Calculated properties

| formula | symmetry | method | remark | E<sub>mix</sub> (ref. AuIn<sub>2</sub> and AuPd<sub>2</sub>, both Fm-3m) [meV per atom] |
|---|---|---|---|---|
| AuInPd | F-43m, no. 216 | OFR2 | doubtful: the cell and its end members may not have kept one structure | -222.7 |